Computed values

With HISS, we obtain for a (11-20) slab of barium rhenium fluoride (BaReF6) [R-3m, rhombohedral] (3.7-Å-thick slab) an ionization energy of 7.51 eV.
Calculations on the Pt-Ag compound Pt3Ag5 [P4/mmm, tetragonal] with DFT-r2SCAN yield a lattice constant a of 2.822 Å and a lattice constant c of 16.48 Å.
Calculations on hafnium tantalum niobium oxide (Hf9Ta2NbO3) [P-3m1, trigonal] with DFT-r2SCAN yield a density of 13.45 g/cm³, a mean distance to the nearest neighbour of 2.396 Å, a lattice constant a of 6.260 Å, a lattice constant c of 7.672 Å, a mean distance from Nb to its 12 nearest neighbours of 3.135 Å and a mean distance from Ta to its 12 nearest neighbours of 3.129 Å.
With HSEsol, we obtain for a (110) slab of iron nitride (FeN4) [P-1, triclinic] (3.6-Å-thick slab) a calculated band gap of 0.99 eV.
Calculations on an Al dopant on an In site in Y-Co-In compound YCo2In [Pmma, orthorhombic] (substitution level 1/8) with vdW-DF2 yield a density of states within about 0.4 eV of the Fermi level of 1.239 states/eV per atom, a spin polarisation near the Fermi level of -47.82 %, a net spin moment of the cell of 18.03 μB and a largest spin moment on one atom of 1.380 μB.
With PET-MAD-S 1.6 (machine-learned potential), we obtain for AgGeSiP3 [Cm, monoclinic] a bulk modulus of 76 GPa.
Calculations on a neutral Zn vacancy in Sr2RuZnO6 [I4/m] (40-atom cell, from the pure elements) with GAM (remark: doubtful: it includes the strain energy of another functional's geometry) yield a formation energy of 3.64 eV.
Calculations on a (101) slab of cesium gold bromide (Cs3Au2Br) [P4/mmm, tetragonal] (8.0-Å-thick slab) with DFT (LDA) yield an ionization energy of 3.47 eV.
Calculations on a (001) slab of Sr-Ga compound Sr5Ga2 [C2/c, monoclinic] (12.1-Å-thick slab) with DFT-PBEsol yield a surface energy of 0.60 J/m².
Calculations on a (110) slab of Y-In-Bi compound YInBi2 [P4/mmm, tetragonal] (11.8-Å-thick slab) with DFT (LDA) yield a work function of 4.04 eV.
Calculations on the Mn-Co-Zn compound Mn2CoZn [P4mm, tetragonal] with PBEsol+DMFT yield a largest lasting moment of a d shell in the paramagnet of 1.897 μB and a largest instantaneous moment of a d shell of 2.620 μB.
With DFT-HSE06, we obtain for ScLi2SbS4 [P2/m, monoclinic] a hole mass (harmonic mean over directions) of 0.306 m_e.
With r2SCAN-L, we obtain for strontium platinum gallium silicide (Sr2Pt3GaSi4) [C222, orthorhombic] a density of states within about 0.4 eV of the Fermi level of 0.371 states/eV per atom.
With DFT-HSE06, we obtain for a (010) slab of Mo-Ru-Ni compound MoRuNi [P2_1/m, monoclinic] (4.2-Å-thick slab) a density of states within about 0.2 eV of the Fermi level of 0.727 states/eV per atom.
Calculations on SiGe3N4O2 [P1, triclinic] with B1WC yield a calculated widest gap near the Fermi level of 4.786 eV and a calculated gap between filled and empty levels of 4.786 eV.
Calculations on the (001) surface of Au3Ag2Zn2 [C2/m] (12.6 Å film) with DFT-HSE06 (remark: doubtful) yield a density of states within about 0.2 eV of the Fermi level of 0.267 states/eV per atom.
With DFT (LDA), we obtain for a (001) slab of Mg-Rh-Ga compound Mg5Rh4Ga2 [P-1, triclinic] (14.9-Å-thick slab) a work function of 4.24 eV.
With DFT (LDA), we obtain for a (010) slab of ruthenium iridium oxide (RuIrO4) [Cmmm, orthorhombic] (9.5-Å-thick slab) a density of states within about 0.2 eV of the Fermi level of 0.584 states/eV per atom.
Calculations on a (0001) slab of Ir-In compound Ir2In3 [P-3m1, trigonal] (11.0-Å-thick slab) with DFT-r2SCAN yield a density of states within about 0.2 eV of the Fermi level of 0.528 states/eV per atom.
Calculations on a (110) slab of Zr-Ag compound Zr3Ag5 [P4/mmm, tetragonal] (9.4-Å-thick slab) with HISS yield a density of states within about 0.2 eV of the Fermi level of 0.425 states/eV per atom.
With r2SCAN+SOC, we obtain for Hf2ZrIrAu2Al3 [Amm2] a density of states within about 0.2 eV of the Fermi level of 0.478 states/eV per atom.
With DFT-HSE06, we obtain for a (101) slab of tantalum cobalt silicide (Ta4CoSi) [P4/mcc, tetragonal] (7.7-Å-thick slab) a work function of 4.30 eV.
Calculations on zirconium titanium nitride (ZrTiN) [C2/m, monoclinic] with DFT-PBEsol yield a density of states within about 0.4 eV of the Fermi level of 0.719 states/eV per atom.
With vdW-DF-cx, we obtain for a (100) slab of Ba-Au-Zn-In compound BaAu2ZnIn [I-4m2, tetragonal] (9.0-Å-thick slab) (remark: doubtful: it includes the strain energy of another functional's geometry) a surface energy of 1.02 J/m².
Calculations on SrAuIn3 [Fmm2] with PET-OMAD-S (machine-learned potential) yield a volume of 25.7 Å³ per atom.
Calculations on a (100) slab of lead copper fluoride (PbCuF4) [C2/m, monoclinic] (11.7-Å-thick slab) with DFT-HSE06 yield a largest spin moment on one atom of 0.799 μB.
With DFT (LDA), we obtain for scandium molybdenum carbide (ScMoC2) [P6_3/mmc, hexagonal] a density of states within about 0.2 eV of the Fermi level of 0.642 states/eV per atom.
With DD-RSH-CAM, we obtain for orthorhombic InS [Pnnm, orthorhombic] (remark: doubtful: the k-points may have missed a band edge, or a crossing of bands) a calculated widest gap near the Fermi level of 1.911 eV and a calculated gap between filled and empty levels of 1.911 eV. In the lab, InS (Pnnm) shows a band gap of 2.07 eV (β, orthorhombic, indirect).
With DFT-r2SCAN, we obtain for neutral antisite Ru on the Ir sublattice in Ru-Ir-Cu-Al compound Ru3Ir2Cu2Al3 [P-1, triclinic] (30-site supercell) a mean outward shift of the defect site's first shell of neighbours of -0.002 Å and a largest shift of a host atom of 0.023 Å.
With DFT-PBEsol, we obtain for a (110) slab of magnesium copper phosphide (MgCuP) [F-43m, cubic] (8.2-Å-thick slab) an electron affinity of 3.24 eV.
With DFT (LDA), we obtain for bismuth scandium telluride (BiScTe3) [R3m, rhombohedral] a volume of 29.9 Å³ per atom.
Calculations on InGeTe3 [P-31m, trigonal] with DFT-r2SCAN (remark: doubtful) yield a hole mass (harmonic mean over directions) of 0.295 m_e.